aluminum at the Σ5 (310)[001] symmetric tilt grain boundary in fcc iridium, substituting on the most open Ir site, one solute atom per 0.94 nm² by DFT (r2SCAN) (remark: this method missed its lab check) → E_seg vs. substitutional solute in bulk Ir (E_seg < 0: segregation favored) 0.01 eV